LDA run on IrMgScSn [#216] finished: hole conductivity effective mass (directional harmonic mean) = 0.466 m0
r²SCAN run on BeCd3S4 [#215], with the lattice vectors of BeZn3S4 finished: mean NN distance = 2.142 Å, average nearest-neighbor distance at the 4-coordinate Cd site = 2.386 Å
HSE06 run on Mg4LaY [F-43m], -4.5% biaxial strain in the (110) plane finished: calculated electronic band gap = 0.00 eV
SG4 run on CdPb2S3 [#71], +4.5% (001) biaxial strain finished: strain energy = 30.78 meV/atom, half-trace of the in-plane stress tensor (compression negative) = 4.522 GPa
r²SCAN run on TaWN2 [P31m] (remark: doubtful) finished: e-ph resistivity at room temperature (I ∥ ab) = 117.6 μΩ-cm, c-axis electron-phonon resistivity at room temperature = 99.20 μΩ-cm, λep = 1.434, mean free path of electrons at room temperature = 1.210 nm
DD-r2SCANH run on chalcopyrite AgGaS2 [I-42d], -1.5% biaxial strain in the (001) plane finished: calculated electronic band gap = 2.62 eV; vs experiment: unstrained AgGaS2 (I-42d): band gap 2.62 eV (298 K)
r²SCAN run on AlBaPt4 [#216] finished: V/N = 19.2 Å^3/atom
r²SCAN run on Ni4InSb [C2/m] finished: V/N = 13.6 Å^3/atom
r²SCAN run on CrBiO4 [C2/c] finished: magnetic moment = 0.17 μB/atom
GGA-PBEsol run on O6SnSrTe [#149] finished: mean long-wavelength refractive index = 1.877, optical birefringence (extraordinary minus ordinary) = -0.187
PET-OMAD-S (machine-learned potential) run on AlAs4Ga2In [#25] (remark: without LO-TO splitting) finished: highest Γ-point phonon frequency = 360 cm⁻¹
SevenNet-l3i5 (machine-learned potential) run on CuRhS2 [#166] finished: formation energy = -0.33 eV per atom
HSE06 run on AlIn3N2Sb2 [#6] finished: V/N = 20.7 Å^3/atom
HSE06 run on Co2MnSn [#225], +1.5% (001) biaxial strain finished: electronic DOS in a window of about ±0.2 eV centered on the Fermi energy = 0.554 states/eV per atom, electron spin polarization in an energy window around EF = -60.72 %, maximum local spin moment = 4.120 μB; vs experiment: unstrained Co2MnSn (L2_1, Fm-3m): ordered moment 3.6 μB (for Mn)
PET-MAD-S 1.6+D3(BJ) (machine-learned potential) run on GaAlPSb [P-4m2] (remark: without LO-TO splitting) finished: highest Γ-point phonon frequency = 403 cm⁻¹
GGA-PBEsol run on Ag4O3 [I41/amd] finished: formation energy = -0.07 eV per atom